1. H interstitial near the amorphous Al2O3/amorphous SiO2 interface, 3.5 Å deep in the amorphous SiO2 measured from interface #2, number of bonds: 1 to O for charge +1 e, 2 to Al for charge -1 e: r²SCAN (remark: one site in one model; shallow levels aren't counted; its depth differs with its charge) stable charge with the Fermi level at the VBM of amorphous Al2O3 1 e, stable charge with the Fermi level at the CBM of amorphous Al2O3 -1 e